First-principles data

## fluorine interstitial defect in amorphous In-Ga-Zn oxide of metal composition In:Ga:Zn = 1:2:1, mean over 4 sites with 2 Ga around the defect's anion
hybrid DFT (HSE06) results
remark: a learned potential made the glass; not checked against measurements; a lower hop is often missed; one hop doesn't show how mobile it is
smallest single-hop migration energy barrier for F at charge -1: 1.15 eV

## oxygen interstitial defect in amorphous In-Ga-Zn oxide of metal composition In:Ga:Zn = 1:4:1, averaged over sites
hybrid DFT (HSE06) results
remark: a learned potential made the glass; not checked against measurements; it may sooner change its charge at some sites; a lower hop is often missed
lowest single-hop barrier (charge -2, the spare oxide ion moves on): 0.88 eV

## fluorine interstitial (F_i) in a-InGaZnO₄ quenched at a rate of 3 K/ps, averaged over sites
HISS results
remark: a learned potential made the glass; not checked against measurements; a lower hop is often missed; one hop doesn't show how mobile it is
smallest single-hop migration energy barrier for F at charge -1: 1.03 eV

## interstitial Cl in amorphous In-Ga oxide (In:Ga = 1:2), mean over sites
hybrid DFT (HSE06) results
remark: a learned potential made the glass; not checked against measurements; a lower hop is often missed; one hop doesn't show how mobile it is
smallest single-hop migration energy barrier for Cl at charge -1: 1.47 eV

## an O vacancy holding one H in amorphous In-Ga-Mg oxide (In:Ga:Mg = 1:1:1), mean over sites
HISS results
remark: a learned potential made the glass; not checked against measurements
min. single-hop energy barrier for hydroxyl formation from H bound to metal, charge state +1: 1.31 eV
lowest single-jump barrier, M–H → M′–H, charge +1: 1.83 eV

## O_i defect in amorphous In-Ga oxide, cation ratio In:Ga = 2:1, averaged over sites
HSE06 (relaxed in HSE06) results
remark: a learned potential made the glass; not checked against measurements; it may sooner change its charge at some sites; a lower hop is often missed
lowest single-hop barrier (charge -2, the spare oxide ion moves on): 0.81 eV

## O vacancy filled by one H in amorphous In-W-Zn oxide, In:W:Zn atomic ratio 3:1:2, averaged over sites
DFT (r2SCAN) results
remark: a learned potential made the glass; not checked against measurements
min. single-hop energy barrier for hydroxyl formation from H bound to metal, charge state +1: 1.02 eV
lowest single-jump barrier, M–H → M′–H, charge +1: 1.26 eV

## H_i defect in amorphous In-Y oxide, cation ratio In:Y = 5:1, averaged over sites
HISS results
remark: a learned potential made the glass; not checked against measurements; only 4 of 12 sites gave a value; a larger cell would probably lower r2SCAN's barrier at some sites
min. single-hop energy barrier for hydroxyl formation from H bound to metal, charge state -1: 1.23 eV

## F on O's site in amorphous In-Ga-Zn oxide (In:Ga:Zn = 2:1:2), mean over sites
hybrid DFT (HSE06) results
remark: a learned potential made the glass; not checked against measurements; a lower hop is often missed; one hop doesn't show how mobile it is
smallest single-hop migration energy barrier for F at charge +1: 1.46 eV

## O vacancy capturing one H in amorphous In-Sn-O (In:Sn = 1:1), averaged over sites
DD-PBE0 results
remark: a learned potential made the glass; not checked against measurements
min. single-hop energy barrier for hydroxyl formation from H bound to metal, charge state +1: 0.84 eV